DFT results

With HSE06 + spin-orbit coupling, we obtain for HgZnTe2 (P-4m2) a undoped conductivity over relaxation time (a, 600 K) of 0.0032 ×10¹⁸ per Ω m s, a undoped conductivity over relaxation time (a, 900 K) of 0.054 ×10¹⁸ per Ω m s, a undoped conductivity over relaxation time (c, 600 K) of 0.0026 ×10¹⁸ per Ω m s and a undoped conductivity over relaxation time (c, 900 K) of 0.046 ×10¹⁸ per Ω m s. With r²SCAN + spin-orbit coupling, we obtain for kiddcreekite Cu6SnWS8 (remark: The undoped crystal's own electrons and holes change the coefficient by 10 μV/K or more up to 10¹⁸ per cm³ at 600 K and up to 10¹⁹ at 900 K, and the second set's often at heavier doping and lower temperature too. Those values hang on the gap, and on giving electrons and holes the same relaxation time. r2SCAN usually makes a gap too narrow. HSE06 gives these bands a gap of 1.60 eV) a undoped conductivity over relaxation time (600 K) of 0.0043 ×10¹⁸ per Ω m s and a undoped conductivity over relaxation time (900 K) of 0.078 ×10¹⁸ per Ω m s. Calculations on monoclinic InSbSe (Pm) with HSE06 + spin-orbit coupling yield a undoped conductivity over relaxation time (900 K) of 0.0016 ×10¹⁸ per Ω m s. With r²SCAN + spin-orbit coupling, we obtain for monoclinic NaSi (sodium silicide) (C2/c) a undoped conductivity over relaxation time (best conducting, 900 K) of 0.0028 ×10¹⁸ per Ω m s, a undoped conductivity over relaxation time (second, 900 K) of 0.0017 ×10¹⁸ per Ω m s and a undoped conductivity over relaxation time (third, 900 K) of 0.00089 ×10¹⁸ per Ω m s.